Calculated properties

## Ni2SrSi2 in Cmcm, no. 63
r²SCAN results
intraband plasma frequency: 3.80 eV
v_F,rms: 5.32 ×10⁵ m/s
interconnect figure of merit ρλ: 18.7 ×10⁻¹⁶ Ω m²
ħω_p,min: 3.59 eV
largest principal value of ω_p: 3.98 eV
resistivity–mean free path product along the best axis: 17.5 ×10⁻¹⁶ Ω m²

## HgK4As2 in R-3m, no. 166
HSE results
calculated lowest direct bandgap: 1.49 eV
calculated band gap with SOC: 1.41 eV
calculated min. direct gap (incl. SOC): 1.41 eV